Computed values

## rhombohedral ordered In<sub>0.2</sub>Ga<sub>0.8</sub>Sb (R3m)
PET-OMAD-S (machine-learned potential) results
remark: without LO-TO splitting
highest phonon wavenumber at q = 0 (without LO–TO splitting): 213 cm-1

## L12 CrNi<sub>3</sub> (Pm-3m), uniaxially strained by +2% along [001], zero transverse strain
DFT-HSE06 results
remark: doubtful; without LO-TO splitting
highest phonon wavenumber at q = 0 (without LO–TO splitting): 290 cm-1